Simulation summary

1. Sr,W-codoped polar orthorhombic Hf₀.₅Zr₀.₅O₂ (Pca2₁) with 3.12% Sr and 3.12% W on the cation sites, zero pressure, one Hf₁₅Zr₁₅SrWO₆₄ SQS: LDA (remark: not checked against measurements) Hill bulk modulus 218 GPa, Hill shear modulus 108 GPa
2. SiH2Cl adsorbed on Si-terminated tetragonal MoSi2(112) precovered with 3.6 (Cp) per nm², 1.65 nm² surface supercell: RPBE//rev-vdW-DF2 (remark: the same calculation in rev-vdW-DF2 missed its lab check on clean surfaces; an adsorbed state may be short-lived; the search may have missed a lower arrangement of the layer; the clean surface's cell may differ in width) change in adsorption energy from the clean surface (positive if weaker) 1.27 eV